| Compound | Space group | System | Method | Remark | Result |
|---|---|---|---|---|---|
| niobium arsenide | I41md | - | r²SCAN | - | thermal pressure at 300 K (a) 3.5 MPa/K; thermal pressure at 300 K (b) 3.5 MPa/K; thermal pressure at 300 K (c) 3.0 MPa/K |
| arsenic triselenide | R-3m | - | r2SCAN with spin–orbit coupling | The undoped crystal's own electrons and holes change the coefficient by 10 μV/K or more up to 10¹⁸ per cm³ at 600 K and up to 10¹⁹ at 900 K, and the second set's often at heavier doping and lower temperature too. Those values, of which some even have their sign reversed, hang on the gap, and on giving electrons and holes the same relaxation time. r2SCAN usually makes a gap too narrow. HSE06 gives these bands a gap of 0.74 eV | undoped conductivity over relaxation time (300 K) 0.00012 ×10¹⁸ per Ω m s; undoped conductivity over relaxation time (600 K) 0.061 ×10¹⁸ per Ω m s; undoped conductivity over relaxation time (900 K) 0.67 ×10¹⁸ per Ω m s |
| La2ScGaO6 | P21/c | - | r²SCAN | - | mean on site force constant (La) 182 N/m; mean on site force constant (Sc) 290 N/m; mean on site force constant (Ga) 257 N/m; mean on site force constant (O) 164 N/m |
| BaLa4Cu4FeO13 | P4/m | - | r2SCAN+U | - | rms displacement along one axis at 0 K (Ba) 0.039 Å; rms displacement along one axis at 0 K (La) 0.034 Å; rms displacement along one axis at 0 K (Cu) 0.038 Å; rms displacement along one axis at 0 K (Fe) 0.036 Å; rms displacement along one axis at 0 K (O) 0.061 Å |
| TlNdMo2O8 | P4/nnc | - | r²SCAN | - | mean on site force constant (Tl) 21 N/m; mean on site force constant (Nd) 190 N/m; mean on site force constant (Mo) 941 N/m; mean on site force constant (O) 245 N/m |
| CaCu2O4 | I41/a | - | r²SCAN | - | highest phonon frequency 691 cm-1; highest longitudinal phonon frequency at gamma 691 cm-1; mean phonon frequency 375 cm-1; Debye temperature of the mean phonon frequency 719 K; widest phonon gap 54 cm-1; zero point energy 69.7 meV/atom |
| sulvanite Cu3VS4 | - | for T = 600 K | r²SCAN | - | cubic forces at classical thermal displacements percent of harmonic 26; four phonon percent of heat carrying phonons scattering 20; tunnelling percent of conductivity 4 |
| orthorhombic calcium zirconate | - | - | r²SCAN | - | vibrational free energy (50 K) 60 meV/atom; vibrational free energy (100 K) 59 meV/atom; vibrational free energy (200 K) 50 meV/atom; vibrational free energy (298 K) 33 meV/atom; vibrational free energy (600 K) -57 meV/atom; vibrational free energy (1000 K) -233 meV/atom |
| Li8NbO6 | P-1 | - | r²SCAN | - | volume 9 Å³/atom |
| AgMgPt2O6 | Cmmm | - | r²SCAN | - | vibrational free energy (50 K) 70 meV/atom; vibrational free energy (100 K) 68 meV/atom; vibrational free energy (200 K) 60 meV/atom; vibrational free energy (298 K) 44 meV/atom; vibrational free energy (600 K) -39 meV/atom; vibrational free energy (1000 K) -204 meV/atom |
| CdSnSbAs | Cc | for T = 600 K | r2SCAN+rVV10 | - | frequency below which heat is carried (50%) 24 cm-1; frequency below which heat is carried (90%) 78 cm-1 |
| BaSrMgWO6 | F-43m | free holes | r2SCAN with spin–orbit coupling | - | Seebeck coefficient at 300 K (doping 1e+18 per cm³) 740 μV/K; Seebeck coefficient at 300 K (doping 1e+19 per cm³) 542 μV/K; Seebeck coefficient at 300 K (doping 1e+20 per cm³) 346 μV/K; Seebeck coefficient at 300 K (doping 1e+21 per cm³) 163 μV/K |